We ran r²SCAN on the (010) surface of Ta2NbC3 [Immm] (6.7 Å film) and found that its density of states N(E) averaged over approximately EF ± 0.2 eV is 0.354 states/eV per atom.
When hcp Ag [P63/mmc] is calculated with MS2, the density of states N(E) averaged over approximately EF ± 0.2 eV is 0.292 states/eV per atom and the average band velocity magnitude at EF is 12.96 10⁵ m/s.
We ran LDA on the (100) surface of KIn4 [I4/mmm] (7.4 Å film) and found that its density of states N(E) averaged over approximately EF ± 0.2 eV is 0.622 states/eV per atom.
When FeI2 [P-3m1] is calculated with LDA, the density of states N(E) averaged over approximately EF ± 0.2 eV is 1.263 states/eV per atom, the average band velocity magnitude at EF is 0.858 10⁵ m/s, the degree of spin polarisation around EF is -97.79 % and the largest local magnetic moment (spin contribution) is 3.243 Bohr magnetons. In the lab, FeI2 (P-3m1) shows an ordered moment of 3.7 μB (CdI2 type, for Fe).
We ran r²SCAN on Pt2Mo-type VNi2(010) (5.3 Å thick layer) and found that its density of states N(E) averaged over approximately EF ± 0.2 eV is 1.548 states/eV per atom.
When α-magnesium(0001) (10.3 Å thick layer) is calculated with PBEsol (remark: doubtful: the k-mesh, or the interpolation on it, may be too coarse), the density of states N(E) averaged over approximately EF ± 0.2 eV is 0.446 states/eV per atom.
When NiAs-type molybdenum mononitride(10-10) [#194] (7.5 Å thick layer) is calculated with PBE, the density of states N(E) averaged over approximately EF ± 0.2 eV is 0.854 states/eV per atom.
When monoclinic PtPdMg2(010) [#12] (4.5 Å thick layer) is calculated with r²SCAN, the density of states N(E) averaged over approximately EF ± 0.2 eV is 0.478 states/eV per atom.
When orthorhombic ZnAuGe2(100) [#31] (6.0 Å thick layer) is calculated with revPBE, the density of states N(E) averaged over approximately EF ± 0.2 eV is 0.346 states/eV per atom.
We ran r2SCAN+rVV10 on orthorhombic NbWSi4 [#65] and found that its density of states N(E) averaged over approximately EF ± 0.2 eV is 0.244 states/eV per atom.
When orthorhombic Ti2GaAl [#47] is calculated with LDA, the density of states N(E) averaged over approximately EF ± 0.2 eV is 0.859 states/eV per atom and the average band velocity magnitude at EF is 3.144 10⁵ m/s.
When an atomically thin sheet of monoclinic MoReSe4 [#8] (layer count 2) is calculated with PBEsol, the density of states N(E) averaged over approximately EF ± 0.2 eV is 0.412 states/eV per atom.
When orthorhombic IrMoO5(110) [#38] (4.1 Å thick layer) is calculated with SCAN (remark: doubtful), the density of states N(E) averaged over approximately EF ± 0.2 eV is 0.100 states/eV per atom.
We ran PBE on orthorhombic SrAg2Hg(001) [#63] (15.1 Å thick layer) and found that its density of states N(E) averaged over approximately EF ± 0.2 eV is 0.434 states/eV per atom.
When rhombohedral RuIr(11-20) [#166] (4.0 Å thick layer) is calculated with rev-vdW-DF2, the density of states N(E) averaged over approximately EF ± 0.2 eV is 1.119 states/eV per atom.
We ran PBEsol on the (110) surface of B2 CoAl [Pm-3m] (6.0 Å film) and found that its density of states N(E) averaged over approximately EF ± 0.2 eV is 0.890 states/eV per atom.
When cubic InGa(110) [#221] (12.5 Å thick layer) is calculated with LDA (VWN) (remark: doubtful), the density of states N(E) averaged over approximately EF ± 0.2 eV is 0.511 states/eV per atom.
When a slab cut parallel to the (110) plane of AlCu (thickness ≈ 8 Å) is calculated with PBEsol (remark: doubtful), the density of states N(E) averaged over approximately EF ± 0.2 eV is 0.413 states/eV per atom.
When a slab cut parallel to the (110) plane of ruthenium aluminide (roughly 12 Å in thickness, outermost Al sites occupied by Ti) is calculated with PBE, the density of states N(E) averaged over approximately EF ± 0.2 eV is 0.622 states/eV per atom.
We ran PBE on fluorite-type nickel disilicide(111) (6.3 Å thick layer) and found that its density of states N(E) averaged over approximately EF ± 0.2 eV is 0.452 states/eV per atom.
When fluorite-type cobalt disilicide(111) (12.3 Å thick layer) is calculated with PBEsol, the density of states N(E) averaged over approximately EF ± 0.2 eV is 0.518 states/eV per atom.
We ran PBEsol on a slab cut parallel to the (110) plane of PtFe (roughly 8 Å in thickness, outermost Fe sites occupied by Co) and found that its density of states N(E) averaged over approximately EF ± 0.2 eV is 1.114 states/eV per atom, its degree of spin polarisation around EF is -50.18 % and its largest local magnetic moment (spin contribution) is 2.931 Bohr magnetons.
We ran PBEsol on monoclinic Al2Cu(001) [#10] (19.6 Å thick layer) and found that its density of states N(E) averaged over approximately EF ± 0.2 eV is 0.335 states/eV per atom.
We ran r²SCAN on the (10-10) surface of breithauptite (NiSb) [P63/mmc] (3.4 Å film) and found that its density of states N(E) averaged over approximately EF ± 0.2 eV is 1.082 states/eV per atom.